DFT results

Calculations on Ga on Ge's site in Ca3Ge4 [P63/m] (site 6h at 0.37 0.06 0.25) with DD-RSH-CAM yield a transition level above valence band (0/-1) of 0.30 eV and a transition level below conduction band (0/-1) of 0.29 eV. Calculations on the point defect Cr_In in C₃In₂N₆ [R-3c] with r2SCAN with HSE06 band edges (remark: further charges may be stable) yield a unpaired electrons (charge +1) of 2 and a unpaired electrons (charge 0) of 3.